Formula & Space group & Functional & Transverse speed of sound in a polycrystal [km/s] & Elastic Debye temperature [K] \\
\hline
B$_{2}$NbO$_{8}$Ta & I$\bar{4}$m2 & MACE-MPA-0+D3(BJ) (machine-learned potential) & 4.652 & 741.0 \\